Calculated properties

Ba3SrNb2O9 [#164], +3% uniaxial deformation along [11-20], cell otherwise fixed; HSE; theoretical minimum direct band gap 4.386 eV
MgCu2VTe4 [I-42m]; r2SCAN+rVV10; electronic density of states near the Fermi level (within about 0.2 eV) 0.493 states/eV per atom; spin polarization ratio near the Fermi energy 75.59 %; largest local magnetic moment (spin contribution) 1.743 μB
hexagonal VSi2, +2.25% shear deformation between [11-20] and [1-100]; LDA (VWN); theoretical Eg 0.00 eV; vs observed: unstrained VSi2 (P6222): band gap 0 eV (a metal, no gap)
SiGe3O8 [P-4], -1.2% biaxial strain in the (001) plane; HSE; lattice parameter a 4.998 angstrom; cell parameter along the c axis 7.620 angstrom; density 3.262 g/cm³; mean nearest-neighbour distance 1.688 angstrom; shortest bond length from Si to its first coordination sphere 1.622 angstrom; maximum first-shell Si–neighbour separation r_max 1.622 angstrom
La6SnSiC2 [Fm-3m]; PET-MAD-S 1.6 (machine-learned potential); Voigt–Reuss–Hill shear modulus 42.85 GPa; Young's modulus (Voigt–Reuss–Hill average) 106.3 GPa; stiffness matrix element C11 135.9 GPa; stiffness matrix element C12 34.26 GPa; stiffness matrix element C44 38.23 GPa; highest Γ-point phonon frequency of the simulation cell 430.1 cm-1
LiSrSb [#129]; GAM (remark: without LO-TO splitting); highest phonon wavenumber at q = 0 (without LO–TO splitting) 367 cm-1
BaLaScHfO6 [#146]; SevenNet-0 (machine-learned potential); bulk modulus B0 115 GPa
Zn2Pb2BiAsSb2 [#1]; SG4; theoretical Eg 0.00 eV